Computed values

With DFT-r2SCAN, we obtain for the Zn_Ga defect in intermetallic Ag3Ga (Pm-3m) (1/8 substitution) a substitution energy of -0.18 eV.
With mBJ, we obtain for Al4P3As (R3m) a computed band gap of 2.07 eV.
With DFT-PBEsol, we obtain for a (001) film of manganese diselenide (thickness of about 9 Å, with substitution of the outermost Se by Te) a mean distance to the nearest neighbour of 2.455 Å, a height between the outermost atoms of 9.150 Å and a distance from a replaced site to the nearest atom of the rest of the film of 2.642 Å.
With MACE-MPA-0 (machine-learned potential), we obtain for HfGeO4 (C2/m) a shear modulus (Hill average) of 28.38 GPa, a Young's modulus (Hill average) of 79.80 GPa, a highest zone-centre vibration of the computed cell of 857.2 cm⁻¹, a Poisson's ratio (Hill average) of 0.406, a longitudinal speed of sound in a polycrystal of 5.183 km/s and a transverse speed of sound in a polycrystal of 2.062 km/s.
With DFT-PBE, we obtain for copper aluminum gallium sulfide (Cu2AlGaS4) (I-4) a volume of 19.0 Å³ per atom.
With DFT-HSE06, we obtain for Mg16O15N (Im-3m) a computed widest gap near the Fermi level of 4.488 eV, a computed gap between filled and empty levels of 0.927 eV and a largest spin moment on one atom of 0.525 μB.
With DFT (LDA), we obtain for vanadium(IV) sulfide (P-3m1) a density of states within about 0.2 eV of the Fermi level of 0.688 states/eV per atom and a mean Fermi velocity of 3.385 10⁵ m/s.
With vdW-DF-C09, we obtain for Br substituting for S in SnPtSSe3 (P3m1) (1 in 4) a density of states within about 0.4 eV of the Fermi level of 0.167 states/eV per atom.
With DFT-r2SCAN, we obtain for a sheet of tungsten molybdenum oxide (WMoO6) (Pm) (1 monolayer) (remark: doubtful: it includes the strain energy of another functional's geometry) a formation energy of -2.11 eV per atom.
Calculations on the Ga_C^{×} defect in Ti4GaC2Bi (P-6m2) (32-atom supercell) with DFT-PBE yield a mean outward shift of the defect site's first shell of neighbours of 0.236 Å and a largest shift of a host atom of 0.246 Å.
With PBE+D3(BJ), we obtain for a sheet of AuSbS2 (P4mm) (2 layers) (remark: doubtful) a work function of 4.95 eV.
Calculations on the disilver carbonate(001) surface (P2_1/m) (film thickness 4.9 Å) with DFT-r2SCAN yield an electron affinity of 4.12 eV.
With DFT (LDA), we obtain for the (11-20) surface of Hg2SeTe (P3m1) (6.6 Å film) an electron affinity of 4.44 eV.
With DFT-r2SCAN, we obtain for the intermetallic NiCuAl2(110) surface (P4/mmm) (film thickness 8.3 Å) a work function of 4.81 eV.
Calculations on a sheet of HfTaSe4 (C2/m) (1 layer) with DFT (LDA) yield a formation energy of -0.98 eV per atom.
Calculations on Ge substituting for Al in TiCuAl4 (I4/mmm) (25% Ge) with DFT-PBEsol yield a lattice constant a of 6.220 Å, a lattice constant c of 5.540 Å, a mean distance from the doped site to its 6 nearest neighbours of 2.639 Å and a change in volume per atom of -2.517 %.
Calculations on the ZrSSe(110) surface (Imma) (film thickness 10.7 Å) with HSE06@PBE yield an ionization energy of 6.27 eV.
With DFT (LDA), we obtain for a sheet of O1-cobalt(IV) oxide (2L) a magnetic moment of 0.29 μB per atom.
With SevenNet-l3i5 (machine-learned potential), we obtain for ruthenium vanadium oxide (RuVO4) (Cmmm) a volume of 10.7 Å³ per atom.
With DFT (LDA), we obtain for the (001) surface plane of tantalum titanium carbide (Ta2TiC3) (Immm) (film thickness 9.3 Å) a work function of 4.38 eV.
Calculations on the O_Cl defect in CsCl-type muriate of potash (1/16 substitution) with DFT-PBEsol yield a net spin moment of the cell of 0.997 μB and a largest spin moment on one atom of 0.722 μB.
Calculations on Hg substituting for Tl in Li3TlTe3 (Pm-3m) (1 in 4) with DFT-r2SCAN (remark: doubtful) yield a substitution energy of 0.29 eV.
Calculations on the intermetallic LiAg2Cd(110) surface (Fm-3m) (film thickness 11.7 Å) with revPBE+D3(BJ) yield a work function of 3.84 eV.
With PBE0, we obtain for a neutral Cd-on-Pb antisite in PbCdI4 (P3m1) (24-atom cell) a computed widest gap near the Fermi level of 3.470 eV and a computed gap between filled and empty levels of 3.470 eV.